First-principles data

Q: What does rev-vdW-DF2 give for N(CH3)2* + SiBr* formation from SiBrN(CH3)2* on the (210) plane of HfSi with a terminating Si layer (unit cell edges b < c < a) (remark: this method missed its lab check)?
A: The activation energy from the adsorbed reactant is 0.85 eV.

Task: estimate the HSE06 ΔSCF on r2SCAN+rVV10 geometries result for a C atom (in CH3; bonded to 3 H, and to Si of the surface) of reacted AlMe2Cl (split into CH3AlCl (on Ge and Si) and CH3 (on Si)) on bare Si0.5Ge0.5(100), with buckled dimers (p(2×2)) (coverage 0.82 per nm²) (remark: not checked against measurements; one random arrangement of the alloy; other products may be lower).
Answer: C 1s core-level shift with respect to C bound to 3 H and Al in gaseous dimethylaluminum chloride -1.12 eV

Q: What does rev-vdW-DF2 give for the reaction MoCp(CO)2(NO)* + O* → Mo(cyclo[CCHCHCHCH])(CO)2(NO)* + OH* on Mo(321) precovered with 10.8 O per nm² (1.67 nm² cell) (remark: this method missed its lab check on clean surfaces' barriers; the clean surface's cell may differ in width)?
A: The transition-state energy relative to that on the clean surface, both referenced to the gas phase is 4.56 eV.

Q: What does r2SCAN+rVV10 give for the reaction WF6 → WF5* + F* (dissociative adsorption) on bare Cu2O(111) (1.24 nm² supercell) (remark: other bonds change too)?
A: The saddle-point distance R(W···O) of the bond formed in the reaction is 1.85 angstrom, the saddle-point distance R(F···Cu) of the bond formed in the reaction is 1.79 angstrom and the TS bond length of the scissile W-F bond is 2.65 angstrom.

Q: What does r2SCAN+rVV10 give for a top Zn atom (originally bonded to 5 F) carrying 2 PMe3 on ZnF2(110) slab (1.65 nm² surface cell) (remark: a state may be metastable)?
A: The Bader atomic charge of Zn is 1.05 e, the total Bader charge of the ligands is 0.67 e, the outward relaxation of the Zn atom is 2.79 angstrom, the shortest bond length between the Zn atom and the surface is 1.92 angstrom and the number of surface bonds retained by the Zn atom is 2.

Task: estimate the r²SCAN result for carbon-doped AlAs (F-43m) with a dopant concentration of 3.4×10²⁰ atoms/cm³ (1.56% of the arsenic replaced) (periodic dopants in charge state q = 0, undoped lattice parameters from r2SCAN, w/o SOC) (remark: not checked against measurements).
Answer: Fermi level depth below the valence band maximum (undoped host, rigid-band approximation, same hole concentration) 0.090 eV and rigid-band DOS at E_F of the host at the same p-type carrier concentration 5.6e+21 per eV per cm³

Q: What does DD-PBE0 on HSE06 geometries give for the C–Ti complex (C_O–Ti_Hf) in baddeleyite-type HfO2 (q = -1, S = 1/2, 4-fold coordinated O site with a mean Hf–O distance of 2.20 Å, approximate C1 symmetry) (remark: this charge is never the stable one)?
A: The net unpaired spin on all carbon atoms combined is 0.70 electrons, the net unpaired spin on all hafnium atoms combined is 0.12 electrons, the net unpaired spin on all oxygen atoms combined is 0.21 electrons and the net unpaired spin on all titanium atoms combined is -0.03 electrons.

Task: estimate the r2SCAN with half a core hole result for an O atom (neighbours Ga at 2.00 Å (which has 6 O), Zn at 2.02 Å (4 O), In at 2.19 Å (5 O), In at 2.35 Å (5 O)) in a-In–Ga–Zn–O with cation ratio In:Ga:Zn = 3:2:1 (defect-free, melt-quenched sample 2, broadened by 1 eV, energy scale aligned to the experimental peak of ZnO) (remark: such values missed their lab check; a learned potential made the glass).
Answer: rising-edge energy at 0.25 Mb in the O K-edge absorption spectrum 531.08 eV, center of mass of the O K-edge XAS spectrum between 528 and 548 eV 538.53 eV, photon energy of the 1st of 2 absorption maxima at the oxygen K edge 532.6 eV and energy position of oxygen K-edge XANES peak 2 of 2 539.5 eV

Q: What does GGA-PBEsol give for the band of the O-H stretch of weakly hydrogen-bonded OH bonded to Si (the lower in wavenumber of 2 such; 4 modes per cell) at the reacting site before the step O-H* + HfCp2Cl2 → O-Hf(C5H5)2Cl* + HCl on α-cristobalite SiO2(101) slab bearing 4.9 single silanols (≡Si-OH) per square nanometer of surface (cell area 1.6 nm²) (remark: not checked against measurements; rough, from few k-points)?
A: The sum of the two in-plane components of the infrared intensity per cell is 2100 km/mol.

Task: estimate the r²SCAN result for migration of the W interstitial in α-BeO (path: the lowest for long-range travel within one plane, charge +2) (remark: a rival form or path lies close; the supercell may bias an open shell's anisotropy; not checked against measurements).
Answer: rate of change of the diffusion barrier with equibiaxial tensile strain in the (001) plane 95 meV/%, lowest (signed) strain coefficient of the migration energy among orientations, under uniaxial tension along [100] -8 meV/% and upper limit over orientations of the slope of hopping barrier versus tensile strain, uniaxial loading along [100] 94 meV/%

Q: What does r²SCAN give for Be on Ga's site next to Ca on Ga's site in beta-Ga2O3 (C2/m) (charge 0, on the Ga site with 4 O at 1.84 to 1.87 Å and the Ga site with 6 O at 1.94 to 2.08 Å)?
A: The Bader charge of one O atom 1.3 Å from the defect center is -0.78 e, the Bader charge of one O atom 1.8 Å from the defect center is -1.44 e, the Bader charge of one O atom 2.4 Å from the defect center is -0.79 e, the Bader charge of one Ga atom 2.6 Å from the defect center is 1.89 e, the O Bader charge averaged over 2 atoms located 2.6 Å from the center of the defect is -1.33 e and the Bader charge of one O atom 2.8 Å from the defect center is -1.45 e.

Task: estimate the rev-vdW-DF2//r2SCAN+rVV10 result for the reaction SiH2(g) → SiH2* (addition to dangling bonds; the Si atom bridges the two sites) at two bonded surface atoms (bare C and bare C) on otherwise H-terminated diamond (110) surface (1.07 nm² surface cell) (remark: not checked against measurements; a structure isn't fully relaxed).
Answer: overall reaction energy, from the separated reactants to the product -3.02 eV

Task: estimate the GGA-PBEsol result for an uncharged 180° domain wall in an NbOI2-type monolayer of TiOI2 (started between two chains, two walls per 4 cells) (remark: not checked against measurements; the wall may be at a saddle, and functionals differ widely).
Answer: domain-wall energy per unit length (negative when stripes are favoured) 0.66 meV/Å, wall width from the steepest gradient between rows 3.9 angstrom and polar displacement ratio u_max/u_0 (peak between walls over uniform layer) 1

Q: What does PBEsol on HSE06 geometries give for the Ir interstitial in beta-N4Si3 (charge -2, spin 1/2, about C3h symmetry, nucleus: Ir with 3 Si at 2.45 Å and 3 N at 2.57 Å, part of the defect and with the most spin) (remark: transition-metal guests' couplings missed their lab check; this charge is never the stable one; the orbital term is left out, and may be large; the isotropic part lacks core polarization)?
A: The anisotropic ¹⁹³Ir hyperfine constant b (A∥ = a + 2b) is -1.15 MHz.

Q: What does rev-vdW-DF2 give for an ordered monolayer of the carboxylic acid C7H6O2 (R-COOH → RCOO* + ½ H2, R = phenyl) on bare CoSi2(111), ending in a Si-Co-Si trilayer (4.1 molecules per nm², 2 per cell) (remark: this kind of calculation missed its lab check)?
A: The monolayer thickness d between the uppermost atoms of the uncoated substrate and of the molecules, neglecting H is 6.4 angstrom.

Task: estimate the B3LYP-D4/C-PCM result for the second intermediate in the aqueous cleavage of the Hf-O bond of Hf(OSiH3)2(OH)-OSiH3 (a cluster model of a silicate of Hf) by HCl (3 further explicit waters, etchant at 1 mol/L, its parts already together, a path on which the metal first binds the new group; at this point: with the bond whole and a new group other than water on the metal).
Answer: Hf(central)–O(leaving) bond length 2.297 angstrom, Hf–Cl distance to the incoming group 2.559 angstrom and ∠(new bond, bond to LG) 81 degrees

Task: estimate the PBEsol on HSE06 geometries result for an N dangling bond (backed by three Ga) (charge 0; spin moment 1 μB; 1.0 Å into the GaN from the interface at the N face (000-1) of GaN; nearest its centre are N at 0.0 Å, Ga at 1.9 Å and Ga at 1.9 Å) in a stack of Si3N4/GaN structure with polar interfaces (remark: atoms' shifts narrowly missed their lab check; one small model of the interface).
Answer: defect-induced initial-state ΔE_B(N 1s) for one atom at a distance of 3.4 Å from the defect center 0.21 eV

Task: estimate the r2SCAN molecular dynamics result for the recoil ejection of ZnCl from the surface of initially bare wurtzite ZnO(10-10), then modified (O replaced by 2 Cl: 4.5 per nm²) (kick along the outward normal to the group ZnCl as a whole with ligands that it shared with its neighbours, which has 1 Zn-O, 2 Zn-Cl and 1 Cl-Zn bonds to the surface and whose Zn lies 1.23 Å below the highest atom, 1.34 nm² cell at 0 K, one trajectory after a recoil of 9.182 eV, the departing fragment being the kicked atoms with any ligands that hung on them, less any that have broken away) (remark: may be off, as the trajectory didn't conserve energy well).
Answer: KE_⊥ of the departing fragment at 108.59 fs 2.31 eV, KE_⊥ of the departing fragment at 135.1 fs 1.04 eV, KE_⊥ of the departing fragment at 186.58 fs 0.36 eV, KE_⊥ of the departing fragment at 240.42 fs 0.46 eV and KE_⊥ of the departing fragment at 303.41 fs 0.13 eV

Task: estimate the r2SCAN+rVV10 result for hexagonal BN (P63/mmc, hexagonal) (layered hexagonal form, shear on (0001) in [2-1-10], remaining stress components zero).
Answer: deformation energy (14% strain in shear) 2.3 meV per atom

Task: estimate the rev-vdW-DF2 result for the band of the antisymmetric C-H stretch of CH3 bonded to N (the higher in wavenumber of 2 such; 4 modes per cell) at the reacting site after the step O-H* + Hf(NMe2)4 → O-Hf(NMe2)3* + HNMe2 on OH-functionalized 4H-SiC(0001) with one group per top-layer Si atom (cell area 1.0 nm²) (remark: not checked against measurements; an idealized termination; the product may have lower forms).
Answer: surface-normal component of the infrared intensity per cell 7.1 km/mol

Q: What does r2SCAN with semicore states give for a Zn atom (bonded to 4 O at 1.94 to 2.05 Å) in amorphous ternary oxide containing gallium and zinc in a mole ratio of 1 to 2 (quenched structure 6, no defects) (remark: such values missed their lab check; a learned potential made the glass)?
A: The ⁶⁷Zn NMR quadrupolar coupling parameter C_Q is 20.2 MHz.

Task: estimate the rev-vdW-DF2 result for Al(iPr-amd)(CH3)2 adsorbed on Al-terminated NiAl(100) (iPr-amd: N,N'-diisopropylacetamidinate) (remark: this method missed its lab check; some starts fell apart, so it may be short-lived).
Answer: energy of adsorption (negative = exothermic) -2.25 eV and E_f (vs. Al(s), CH4(g), NH3(g), H2(g)) 4.42 eV

Task: estimate the r2SCAN-D4/SMD//B3LYP-D4 with no outer waters result for the aqueous conversion of [Ti(NH3)(OH)4(H2O)] (distorted octahedral, singlet) to [TiO(NH3)(OH)2] (tetrahedral, singlet) (mass-balanced with liquid-phase water) (remark: not checked against measurements).
Answer: standard ΔG at 25 °C 11.9 kJ/mol

Task: estimate the LAK on r2SCAN geometries result for an O atom (bonded to 3 In and 1 Zn; 3.80 Å from the defect) at interstitial H (charge +1; as a hydroxyl; nearest metals In at 2.4 Å, Zn at 2.5 Å, In at 2.6 Å, In at 2.7 Å and In at 3.0 Å) in a-In–Ga–Zn–O with cation ratio In:Ga:Zn = 5:1:6 (remark: such values missed their lab check; a learned potential made the glass).
Answer: ¹⁷O NMR quadrupolar coupling parameter C_Q 2.94 MHz

Task: estimate the HSE06 on r2SCAN geometries result for a Ga atom (bonded to 6 O; 2.57 Å from the defect) at an O vacancy holding two H (charge +2; as one H on metal and a hydroxyl; the missing O was bonded to 2 In and 2 Ga; nearest metals Ga at 1.8 Å, Ga at 1.9 Å, In at 2.7 Å, In at 3.2 Å and Ga at 3.5 Å) in amorphous ternary oxide containing indium and gallium in a mole ratio of 2 to 1 (remark: such values missed their lab check; a learned potential made the glass; includes a lasting rearrangement of the glass).
Answer: gallium-71 quadrupolar coupling C_Q 5.6 MHz

Task: estimate the ωB97M-V/SMD//B3LYP-D4 result for the aqueous cleavage of the Si-C bond of SiF3-C2H5 (a cluster model of a low-k film, as made or after a plasma) by HF2⁻ (3 further explicit waters, etchant at 1 mol/L, associative path) (remark: this method missed its lab check).
Answer: electronic energy of the post-reactive complex measured from the reactants at infinite separation -160.3 kJ/mol

Task: estimate the RPBE at r2SCAN's lattice result for N on O's site next to a vacancy of Y in cubic Y2O3 (Ia-3) (charge +2, C1 symmetry, local vibrational mode: the 2nd highest of 3, an asymmetric O-N-O stretch) (remark: its lab check passed, but had no case like this).
Answer: harmonic vibrational wavenumber 1175 1/cm

Q: What does r²SCAN give for a Ga atom (bonded to 4 O; to 5 O without the defect; 1.95 Å from the defect) at an O vacancy (charge +2; the missing O was bonded to 3 Ga and 1 Zn; nearest metals Ga at 1.9 Å, Ga at 2.3 Å, Zn at 2.5 Å, Ga at 2.8 Å and Ga at 3.0 Å) in amorphous ternary oxide containing gallium and zinc in a mole ratio of 5 to 1 (remark: not checked against measurements; a learned potential made the glass; includes a lasting rearrangement of the glass; without the cell's charged background, about 0.2 eV higher per unit of positive charge; with the core hole its sign may differ)?
A: The initial-state Ga 1s core-level binding energy shift relative to the Ga average in the defect-free film is 0.55 eV and the initial-state ΔBE(Ga 1s) vs. the same atom without the defect is 0.31 eV.

Q: What does r2SCAN+rVV10 give for a single Ni adatom at a triangular-microfacet step edge (B step) on the (0001) face of Zr (remark: this method missed its lab check on metal adatoms; the adatom is metastable, as it's lower once it enters or rearranges the surface; the slab's magnetism may be an artefact)?
A: The step-foot adsorption energy, E_ads = E(slab+atom) − E(slab) − E(atom) is -5.179 eV.

Q: What does HSE give for the Ge–vacancy complex (Ge_Al–V_Al) in wurtzite AlN (charge 0, spin 1, about C1 symmetry, nucleus: Al with 4 N at 1.87 to 1.89 Å, 1.87 Å from the atom with the most spin, the lower in isotropic coupling's size of 2 such) (remark: the isotropic part lacks core polarization)?
A: The ²⁷Al isotropic hyperfine coupling constant is -13.7 MHz and the ²⁷Al anisotropic hyperfine constant b (A∥ = a + 2b) is 0.64 MHz.

Q: What does RPBE//rev-vdW-DF2 give for the reaction ScCp3* → Sc(cyclo[CCHCHCHCH])Cp2* + H* on Al/Sc-terminated Al3Sc(111) precovered with 6.9 CH3 per nm² (surface cell area 2.03 nm²) (remark: the surface itself rearranges; the layer rearranges into a higher form than its reference, and a lower one may exist)?
A: The transition-state energy relative to the gas-phase reactant is 2.70 eV.

Q: What does r²SCAN give for an O atom (bonded to 3 In and 1 Zn; 3.49 Å from the defect) at an O vacancy holding one H (charge +1; as H on metal; the missing O was bonded to 2 In and 2 Zn; nearest metals Zn at 2.0 Å, In at 2.1 Å, Zn at 2.1 Å, In at 2.5 Å and Zn at 2.9 Å) in amorphous ternary oxide containing indium and zinc in a mole ratio of 1 to 2 (remark: such values missed their lab check; a learned potential made the glass; the sign means little, as η is near 1)?
A: The ¹⁷O NMR quadrupolar coupling parameter C_Q is -2.54 MHz and the quadrupole asymmetry parameter η is 0.97.